Ni-diopside (CaNiSi2O6), uniaxially strained by +1% along [001]
functional: PBE+U
magnetization M: 0.20 μB/atom

Sr2ZrRuO6 (P4/mmm)
functional: DFT-PBEsol
magnetization M: 0.20 μB/atom